Calculated properties

DFT-LDA run on Pd5Sn (space group Cmmm) finished: density of states within about 0.4 eV of the Fermi level = 0.740 states/eV per atom
rev-vdW-DF2 run on CMoV (space group P3m1), 1 + 1 superlattice (remark: doubtful: it includes the strain energy of another functional's geometry) finished: energy of formation = -0.36 eV per atom
DFT (PBEsol) run on Ir5Pd5Ta2 (space group P2/c), 2 + 2 superlattice finished: volume = 14.7 Å³ per atom
PET-OMat-S (machine-learned potential) run on PbZr3 (space group P63/mmc) finished: energy of formation = -0.15 eV per atom
r²SCAN+rVV10 run on Ge2PtY (space group Cmcm) finished: density of states within about 0.4 eV of the Fermi level = 0.302 states/eV per atom
DFT-LDA run on Ag2BaCa2Sr (space group Amm2), 1 + 1 superlattice (remark: doubtful: it includes the strain energy of another functional's geometry) finished: energy of formation = -0.10 eV per atom
DFT (PBEsol) run on ZrTaV4 (space group Pmma), 2 + 2 superlattice finished: mean distance from Zr to its 16 nearest neighbours = 3.023 Å
r²SCAN+D3(BJ)-ATM run on TiNb2Cd (space group P42/mmc) finished: volume = 18.0 Å³ per atom
PET-OMat-S (machine-learned potential) run on AlGaNiPt2Ti (space group Pmm2), 2 + 2 superlattice finished: volume = 14.5 Å³ per atom
r²SCAN+D3(BJ)-ATM run on CMgY3 (space group Pm-3m) finished: volume = 24.6 Å³ per atom
DFT (PBEsol) run on Al2GaInP2Sb2 (space group P1) finished: hole mass (harmonic mean over directions) = 0.176 m_e
DFT (PBEsol) run on Hf2RuTa2W (space group P4/mmm), 1 + 1 superlattice finished: density of states within about 0.4 eV of the Fermi level = 0.918 states/eV per atom
hybrid DFT (HSE06) run on SSeZn2 (space group P4/mmm), 3 + 3 superlattice finished: volume = 17.7 Å³ per atom
DFT (r2SCAN) run on CoGe2PdPt6Si2 (space group Pm), 1 + 1 superlattice finished: density of states within about 0.4 eV of the Fermi level = 0.301 states/eV per atom
DFT (PBEsol) run on AgLaO3 (space group Ama2) finished: onset of strong absorption (10 per μm) = 1.793 eV, reflectance at 589 nm = 32.71 %, refractive index at 589 nm = 3.182, extinction coefficient at 589 nm = 1.195, refractive index at 193 nm = 2.061, extinction coefficient at 193 nm = 0.998
DFT (r2SCAN) run on HfInNZr (space group P2/m), 1 + 1 superlattice finished: density = 9.687 g/cm³, mean distance to the nearest neighbour = 2.459 Å, lattice constant a = 5.627 Å, lattice constant b = 3.250 Å, lattice constant c = 7.702 Å, β of the conventional cell = 104.1 °
PBEsol+DMFT run on MnNi6Pt (space group P4/mmm), 2 + 2 superlattice finished: theoretical band gap = 0.00 eV
DFT (PBEsol) run on Ge2Nb2Ta (space group P4/mbm) finished: density of states within about 0.4 eV of the Fermi level = 0.553 states/eV per atom
PET-MAD-S 1.6 (machine-learned potential) run on SSc4SeZn2 (space group Amm2), 1 + 1 superlattice finished: energy of formation = -1.17 eV per atom
DFT (PBEsol) run on CoFe6MnNi2Pd2 (space group Pm), 2 + 2 superlattice (remark: doubtful) finished: mean distance from Mn to its 12 nearest neighbours = 2.529 Å, mean distance from Co to its 12 nearest neighbours = 2.525 Å
DFT (PBEsol) run on Mo3Ta2W3 (space group Pmmm), 1 + 1 superlattice finished: density of states within about 0.4 eV of the Fermi level = 0.447 states/eV per atom
DFT (r2SCAN) run on C3CdMg (space group P2/m), 1 + 1 superlattice finished: mean distance from Mg to its 6 nearest neighbours = 2.492 Å, mean distance from Cd to its 6 nearest neighbours = 2.497 Å
HSEsol run on FeMnNi4Si2 (space group P4/mmm) finished: theoretical band gap = 0.00 eV
DFT (r2SCAN) run on AlSe (space group Fm-3m) finished: energy of formation = -0.45 eV per atom